Calculated properties

Cd3Mn2S5 (space group #119) | r2SCAN | calculated VBM–CBM gap: 1.59 eV
Hf2Ni7Si5 (space group I4/mmm) | r2SCAN | mean atomic volume: 12.5 A^3/atom
FeScF6 (space group #148), gap: HSE06, wavelength: 589, thickness: 500 | an independent-particle absorption spectrum (r²SCAN+U, shifted to HSE06's gap) | calculated energy of the absorption threshold above the fundamental gap: 0.05 eV | polarization anisotropy of the absorption onset: 0.01 eV | α(589 nm): 0.00 per μm | theoretical maximum solar cell efficiency for a film 500 nm thick: 0.0 % | refractive index n (λ = 589 nm): 1.52 | birefringence (λ = 589 nm): 0.005
ScRh3B (space group #194), no spin | r2SCAN | mass density: 8.57 g cm⁻³ | cohesive energy Ec: 5.95 eV atom⁻¹ | D(EF): 0.505 per eV per atom